DFT results

cuprokalininite (copper thiochromite) / DFT-r2SCAN / bulk modulus: 97 GPa
ullmannite-type IrSbS / DFT-HSE06 / highest vibration at Γ, without the longitudinal shift, in HSE06: 373 cm⁻¹ / scattering efficiency of the strongest Raman line between 150 and 450 cm⁻¹ in HSE06: 1053.1 10⁻⁹ per cm and steradian / scattering efficiency of all the Raman lines between 150 and 450 cm⁻¹, longitudinal ones aside, in HSE06: 3964.9 10⁻⁹ per cm and steradian / share of the strongest Raman line between 150 and 450 cm⁻¹ in the spectrum's area, in HSE06: 18 %
LiSc3O4 in No. 139 / DFT-r2SCAN / formation energy: -3.20 eV per atom
thiospinel CuIr2S4 in Fd-3m / r2SCAN+rVV10, from the Fermi surface / mean plasma frequency: 2.31 eV
beta-trigermanium tetranitride in No. 176, (11-20)-oriented surface / DFT-r2SCAN / ionization potential: 5.44 eV
Ra2DyNbO6 in Fm-3m / DFT-HSE06 (remark: without spin-orbit coupling) / density-of-states mass of the electrons in HSE06: 3.33 mₑ / complexity factor of the electrons in HSE06: 10.1 / electron mass in HSE06, in the lightest direction: 0.71 mₑ / electron mass in HSE06, in the heaviest direction: 0.71 mₑ / least vertical distance from the electrons' band to the next, near its edge, in HSE06: 0.00 eV / assured complexity factor of the electrons in HSE06: 8.1
Ca3PtIn3Ge2 in P-62m / the Boltzmann equation for a metal (on r2SCAN's electron-phonon coupling, with PBEsol's spin-orbit correction) / mean free path of electrons at 300 K in r2SCAN, with any correction for spin-orbit coupling: 10.4 nm / phonon-limited resistivity at 300 K: 36.31 μΩ cm / resistivity at 300 K of a square wire 8 nm wide in r2SCAN, with any correction for spin-orbit coupling: 68.7 μΩ cm / Drude lifetime of the electrons at 300 K in r2SCAN, with any correction for spin-orbit coupling: 14.6 fs / ratio of the highest to the lowest resistivity by direction in r2SCAN, with any correction for spin-orbit coupling: 1.04 / phonon-limited resistivity at 300 K along the best direction in r2SCAN, with any correction for spin-orbit coupling: 35.46 μΩ cm
Ta3NbC4 in No. 65, compare: mixture / BEEF-vdW / formation energy in BEEF-vdW: -0.564 eV per atom / spread of the formation energy over BEEF-vdW's ensemble: 0.195 eV per atom / spread of the energy above the mixture of its competing phases: 4 meV per atom / share of the ensemble in which it lies below the mixture of its competing phases: 3 %
chalcopyrite zinc silicon diarsenide, temperature: 300, mass of: Zn, mass: 112.4 / Boltzmann equation in r2SCAN+rVV10, with Zn's mass set to 112.4 / mean lattice thermal conductivity at 300 K by the Boltzmann equation in r2SCAN, with one element's mass changed: 14.47 W/(m K) / lattice thermal conductivity in its best direction at 300 K by the Boltzmann equation in r2SCAN, with one element's mass changed: 14.69 W/(m K) / lattice thermal conductivity in its worst direction at 300 K by the Boltzmann equation in r2SCAN, with one element's mass changed: 14.02 W/(m K) / ratio of the best direction's lattice thermal conductivity to the worst's at 300 K by the Boltzmann equation in r2SCAN, with one element's mass changed: 1.05 / mean lattice thermal conductivity with one isotope of each element at 300 K by the Boltzmann equation in r2SCAN, with one element's mass changed: 15.14 W/(m K) / mean width of the phonons, as a share of their frequency, at 300 K by the Boltzmann equation in r2SCAN, with one element's mass changed: 0.58 %
Rb2B2Se7 in No. 15 / DFT-r2SCAN / lattice thermal conductivity along a at 300 K by the Boltzmann equation in r2SCAN: 0.61 W/(m K) / lattice thermal conductivity along b at 300 K by the Boltzmann equation in r2SCAN: 0.38 W/(m K) / lattice thermal conductivity along c at 300 K by the Boltzmann equation in r2SCAN: 0.51 W/(m K) / free path beyond which half of the heat is carried at 300 K by the Boltzmann equation in r2SCAN: 15.5 nm / mean lattice thermal conductivity with one isotope of each element at 300 K by the Boltzmann equation in r2SCAN: 0.62 W/(m K) / share of the heat-carrying phonons' scattering that is by four-phonon collisions at 300 K by the Boltzmann equation in r2SCAN: 13.0 %
Tl2P2S6 in No. 71, (011)-oriented surface / r2SCAN+rVV10 / surface energy: 0.23 J/m²
perovskite dysprosium orthogallate / DFT-r2SCAN / shear modulus: 95 GPa / Young's modulus: 248 GPa